A neutral missing silicon atom (VSi) (site 9 of 11) in GeSi11 (Cm) (36-atom cell) was studied in r²SCAN, where its average outward breathing displacement of the defect's nearest neighbours equals -0.104 Å and its maximum displacement of a host atom from its unrelaxed position equals 0.228 Å.